We ran MS-B86bl on As₂In₃P(10-10) (P-3m1) (13.7 Å film) and found that its DOS near EF (about ±0.2 eV) is 0.479 states/eV per atom.
When AgAl (C2/m) is calculated with HSEsol, the DOS near EF (about ±0.2 eV) is 0.235 states/eV per atom.
We ran r2SCAN+SOC on Cu₃Pt(0001) (P6₃/mmc) (4.2 Å film) (remark: doubtful) and found that its DOS near EF (about ±0.2 eV) is 0.460 states/eV per atom.
When A15 W(311) (5.1 Å film) is calculated with r2SCAN, the DOS near EF (about ±0.2 eV) is 0.958 states/eV per atom.
When Hf₄MnRh₃(110) (P4/mmm) (6.8 Å film) is calculated with HSE06, the DOS near EF (about ±0.2 eV) is 0.452 states/eV per atom, the spin polarisation in the vicinity of the Fermi level is -9.47 % and the highest spin moment of any atom is 3.764 μ_B.
We ran PBEsol on a (100) film of Ti2Pt2In (about 7 Å thick (on the ordered crystal's own axes), with Cu for the outermost Pt) and found that its DOS near EF (about ±0.2 eV) is 1.096 states/eV per atom, its spin polarisation in the vicinity of the Fermi level is -3.01 % and its highest spin moment of any atom is 0.135 μ_B.
We ran optPBE-vdW on Al₃Ni₂Ru₃Ti₂ (P4mm) and found that its DOS near EF (about ±0.2 eV) is 0.381 states/eV per atom.
We ran r2SCAN+SOC on Ag₂Cu₇(110) (Immm) (4.2 Å film) (remark: doubtful) and found that its DOS near EF (about ±0.2 eV) is 0.316 states/eV per atom.
We ran PBEsol on the (10-10) surface of Cu2Al (P-3m1) (7.1 Å film) (remark: doubtful: the cells may differ in a second way, such as a distortion that only some of them made, so their differences needn't come from the stated change) and found that its DOS near EF (about ±0.2 eV) is 0.291 states/eV per atom.
When the (010) surface of Hf2Mo3Si4 (P21/c) (10.0 Å film) is calculated with r2SCAN, the DOS near EF (about ±0.2 eV) is 0.485 states/eV per atom.
When Ir₈Ni₃(001) (C2/m) (9.3 Å film) is calculated with r2SCAN, the DOS near EF (about ±0.2 eV) is 1.610 states/eV per atom.
When Al₃Ni₂Ta(110) (P4/mmm) (8.1 Å film) is calculated with PBEsol, the DOS near EF (about ±0.2 eV) is 0.608 states/eV per atom.
We ran LDA on Co₂Ni₃Pd₂(010) (Imm2) (8.8 Å film) and found that its DOS near EF (about ±0.2 eV) is 1.419 states/eV per atom, its spin polarisation in the vicinity of the Fermi level is -76.10 % and its highest spin moment of any atom is 1.942 μ_B.
When the (110) surface of Sc3NiZn2 (P4/mmm) (6.8 Å film) is calculated with HISS, the DOS near EF (about ±0.2 eV) is 0.636 states/eV per atom.
When As₃In₄P(11-20) (R-3m) (5.9 Å film) is calculated with LDA, the DOS near EF (about ±0.2 eV) is 0.812 states/eV per atom.
When Co₃Fe₂Mn₂(100) (Imm2) (3.6 Å film) is calculated with PBEsol (remark: doubtful), the DOS near EF (about ±0.2 eV) is 1.208 states/eV per atom, the spin polarisation in the vicinity of the Fermi level is -34.52 % and the highest spin moment of any atom is 3.584 μ_B.